crystal & space group & case & theory & WF [eV] \\
\hline
(001)-oriented tetragonal PtCo surface & I4₁/amd, tetragonal & 9.4 Å thick film & PBEsol & 5.2 \\
(110)-oriented orthorhombic RuTa surface & Cmmm, orthorhombic & 9.0 Å thick film & HSE06 & 4.6 \\
(110)-oriented tetragonal AlZn surface & P4/mmm, tetragonal & 6.0 Å thick film & SOGGA & 4.5 \\
V2NiSi2 & C2/m & (001) surface, 7.6 Å film & HSE06 & 4.2 \\
Y2RuCo & - & (110) film, about 7 Å thick & PBEsol & 3.8 \\
(10-10)-oriented hexagonal GaCuMn surface & P-62m, hexagonal & 20.1 Å thick film & HSE06 & 4.3 \\
(110)-oriented tetragonal Au₂IrMg₃ surface & P4/mmm, tetragonal & 13.4 Å thick film & r²SCAN & 4.2 \\
(110)-oriented cubic RhIrFeSc surface & F-43m, cubic & 4.4 Å thick film & PBEsol & 4.0 \\